{"formula": "ZrCa₄N₄", "sg": "P1̄, no. 2", "xc": "diffusion Monte Carlo on cohesion (with LDA's fixed nodes, against r2SCAN+rVV10)", "correction by diffusion Monte Carlo to the cohesive energy [eV per atom]": -0.24}
{"formula": "Rb₃AsS₄", "sg": "I4̄3m, no. 217", "xc": "diffusion Monte Carlo on cohesion (with LDA's fixed nodes, against r2SCAN)", "correction by diffusion Monte Carlo to the cohesive energy [eV per atom]": 0.05}
{"formula": "CaF₂", "sg": "Fm3̄m, no. 225", "xc": "diffusion Monte Carlo on cohesion (with LDA's fixed nodes, against r2SCAN+rVV10)", "correction by diffusion Monte Carlo to the cohesive energy [eV per atom]": -0.17}
{"formula": "AlBa₃Sb₃", "sg": "Cmce, no. 64", "xc": "diffusion Monte Carlo on cohesion (with LDA's fixed nodes, against r2SCAN)", "correction by diffusion Monte Carlo to the cohesive energy [eV per atom]": -0.06}
{"formula": "Li3N", "sg": "P6/mmm", "xc": "diffusion Monte Carlo on cohesion (with LDA's fixed nodes, against r2SCAN)", "correction by diffusion Monte Carlo to the cohesive energy [eV per atom]": 0.02}
{"formula": "MgAl2Te2S2", "sg": "R-3m", "xc": "diffusion Monte Carlo on cohesion (with LDA's fixed nodes, against r2SCAN+rVV10)", "correction by diffusion Monte Carlo to the cohesive energy [eV per atom]": -0.06}
{"formula": "Ba₂SiSe₃S", "sg": "P2₁/m, no. 11", "xc": "diffusion Monte Carlo on cohesion (with LDA's fixed nodes, against r2SCAN+rVV10)", "correction by diffusion Monte Carlo to the cohesive energy [eV per atom]": -0.19}
{"formula": "Y₂Ba₃O₅F₂", "sg": "I4/mmm, no. 139", "xc": "diffusion Monte Carlo on cohesion (with LDA's fixed nodes, against r2SCAN)", "correction by diffusion Monte Carlo to the cohesive energy [eV per atom]": -0.07}
{"formula": "Al₄BaSe₇", "sg": "Pc, no. 7", "xc": "diffusion Monte Carlo on cohesion (with LDA's fixed nodes, against r2SCAN)", "correction by diffusion Monte Carlo to the cohesive energy [eV per atom]": 0.02}
{"formula": "MgSeO3", "sg": "Pnma", "xc": "diffusion Monte Carlo on cohesion (with LDA's fixed nodes, against r2SCAN)", "correction by diffusion Monte Carlo to the cohesive energy [eV per atom]": -0.10}
{"formula": "SrB₂C₂", "sg": "I4/mcm, no. 140", "xc": "diffusion Monte Carlo on cohesion (with LDA's fixed nodes, against r2SCAN)", "correction by diffusion Monte Carlo to the cohesive energy [eV per atom]": -0.09}
{"formula": "Sr2CaO3", "sg": "Fddd", "xc": "diffusion Monte Carlo on cohesion (with LDA's fixed nodes, against r2SCAN)", "correction by diffusion Monte Carlo to the cohesive energy [eV per atom]": -0.11}
{"formula": "SiB3", "sg": "Imma", "xc": "diffusion Monte Carlo on cohesion (with LDA's fixed nodes, against r2SCAN)", "correction by diffusion Monte Carlo to the cohesive energy [eV per atom]": -0.13}
{"formula": "SrBaSiO₄", "sg": "P2₁/m, no. 11", "xc": "diffusion Monte Carlo on cohesion (with LDA's fixed nodes, against r2SCAN+rVV10)", "correction by diffusion Monte Carlo to the cohesive energy [eV per atom]": -0.20}
{"formula": "K₃SiTe₃", "sg": "C2/m, no. 12", "xc": "diffusion Monte Carlo on cohesion (with LDA's fixed nodes, against r2SCAN)", "correction by diffusion Monte Carlo to the cohesive energy [eV per atom]": 0.08}
{"formula": "calcite-type ScBO₃", "xc": "diffusion Monte Carlo on cohesion (with LDA's fixed nodes, against r2SCAN)", "correction by diffusion Monte Carlo to the cohesive energy [eV per atom]": -0.04}
{"formula": "K2CaP2O6", "sg": "C2/m", "xc": "diffusion Monte Carlo on cohesion (with LDA's fixed nodes, against r2SCAN)", "correction by diffusion Monte Carlo to the cohesive energy [eV per atom]": -0.03}
{"formula": "Al₂BeSiN₄", "sg": "I4̄, no. 82", "xc": "diffusion Monte Carlo on cohesion (with LDA's fixed nodes, against r2SCAN)", "correction by diffusion Monte Carlo to the cohesive energy [eV per atom]": 0.00}
{"formula": "ilmenite NaSbO₃", "sg": "R3̄, no. 148", "xc": "diffusion Monte Carlo on cohesion (with LDA's fixed nodes, against r2SCAN+rVV10)", "correction by diffusion Monte Carlo to the cohesive energy [eV per atom]": -0.01}
{"formula": "SrCaMgP2", "sg": "Cmc21", "xc": "diffusion Monte Carlo on cohesion (with LDA's fixed nodes, against r2SCAN+rVV10)", "correction by diffusion Monte Carlo to the cohesive energy [eV per atom]": -0.29}
{"formula": "spinel Al₂MgS₄", "xc": "diffusion Monte Carlo on cohesion (with LDA's fixed nodes, against r2SCAN)", "correction by diffusion Monte Carlo to the cohesive energy [eV per atom]": -0.02}
{"formula": "MgAs2", "sg": "Pna21", "xc": "diffusion Monte Carlo on cohesion (with LDA's fixed nodes, against r2SCAN)", "correction by diffusion Monte Carlo to the cohesive energy [eV per atom]": -0.03}
{"formula": "BeCaAsF", "sg": "P4/nmm, no. 129", "xc": "diffusion Monte Carlo on cohesion (with LDA's fixed nodes, against r2SCAN)", "correction by diffusion Monte Carlo to the cohesive energy [eV per atom]": -0.20}
{"formula": "TeSe2", "sg": "C2", "xc": "diffusion Monte Carlo on cohesion (with LDA's fixed nodes, against r2SCAN+rVV10)", "correction by diffusion Monte Carlo to the cohesive energy [eV per atom]": -0.24}
{"formula": "Na₆OTe₂", "sg": "P3̄m1, no. 164", "xc": "diffusion Monte Carlo on cohesion (with LDA's fixed nodes, against r2SCAN+rVV10)", "correction by diffusion Monte Carlo to the cohesive energy [eV per atom]": -0.06}
{"formula": "CdI2-type SiS2", "sg": "P-3m1", "xc": "diffusion Monte Carlo on cohesion (with LDA's fixed nodes, against r2SCAN+rVV10)", "correction by diffusion Monte Carlo to the cohesive energy [eV per atom]": -0.20}
{"formula": "BaAlO₄B", "sg": "P6̄, no. 174", "xc": "diffusion Monte Carlo on cohesion (with LDA's fixed nodes, against r2SCAN+rVV10)", "correction by diffusion Monte Carlo to the cohesive energy [eV per atom]": -0.21}
{"formula": "SrB₂O₄", "sg": "Pbcn, no. 60", "xc": "diffusion Monte Carlo on cohesion (with LDA's fixed nodes, against r2SCAN)", "correction by diffusion Monte Carlo to the cohesive energy [eV per atom]": -0.05}
{"formula": "Ca₄AsI₅", "sg": "C2/m, no. 12", "xc": "diffusion Monte Carlo on cohesion (with LDA's fixed nodes, against r2SCAN)", "correction by diffusion Monte Carlo to the cohesive energy [eV per atom]": 0.00}
{"formula": "CaMg2P2", "sg": "P-3m1", "xc": "diffusion Monte Carlo on cohesion (with LDA's fixed nodes, against r2SCAN)", "correction by diffusion Monte Carlo to the cohesive energy [eV per atom]": -0.16}
{"formula": "Ba₅SiO₄Cl₆", "sg": "C2/c, no. 15", "xc": "diffusion Monte Carlo on cohesion (with LDA's fixed nodes, against r2SCAN)", "correction by diffusion Monte Carlo to the cohesive energy [eV per atom]": -0.06}
{"formula": "brownmillerite Al₂Ca₂O₅", "xc": "diffusion Monte Carlo on cohesion (with LDA's fixed nodes, against r2SCAN)", "correction by diffusion Monte Carlo to the cohesive energy [eV per atom]": -0.07}